First-principles data

crystal	space group	system	lab value	theory	result
Ni2B	I4/mcm	-	a = 4.98, c = 4.24 Å (CuAl2 type (C16))	GGA-PBEsol	unit-cell edge length a 4.921 Å; cell length c 4.210 Å
WTeS	C2/m, #12	-	-	PBE+D3(BJ)	unit-cell edge length a 26.99 Å; b lattice parameter 3.322 Å; cell length c 5.674 Å; ρ_calc 9.031 g/cc; avg. NN distance rNN 2.504 Å; cell angle beta (conventional cell) 96.60 degrees
TiCrN2	P4/mmm, #123	N-site C (next to 2 Cr and 4 Ti), substitution level 1/16	-	GGA-PBE	unit-cell edge length a 2.981 Å; cell length c 4.181 Å; average of the 6 shortest interatomic distances from the doping site 2.086 Å; ΔV_atom/V_atom 0.352 %
rutile-type magnesium fluoride	-	F-site S, 1-in-16 doping, with +1.5% equibiaxial strain parallel to (001)	-	GGA-PBE	unit-cell edge length a 4.754 Å; cell length c 3.156 Å; average of the 3 shortest interatomic distances from the doping site 2.331 Å; ΔV_atom/V_atom 3.230 %